HfGeS (P4/nmm) | r2SCAN+rVV10 | crystal density 9.11 g/cc | energy above the convex hull of competing phases -63 meV/atom | atomization energy per atom 5.84 eV per atom | Fermi-level density of states 0.13 per eV per atom; vs lab value: density = 9.09 g/cm³ (tetragonal, X-ray density)
YRh3B2 (P6/mmm) | r2SCAN+rVV10 | crystal density 8.94 g/cc | atomization energy per atom 6.51 eV per atom | Fermi-level density of states 0.36 per eV per atom